single Sb adatom at a close-packed step on the Mo(110) surface
functional: transition-state theory on PBEsol with r2SCAN+rVV10's prefactor
remark: the same calculation in r2SCAN+rVV10 missed its lab check on barriers
hopping rate per path for step descent at 25 °C: 0.0010 s⁻¹
hopping rate per path for step descent at 100 °C: 1.2 s⁻¹
hopping rate per path for step descent at 250 °C: 3600 s⁻¹
hopping rate per path for step descent at 400 °C: 310000 s⁻¹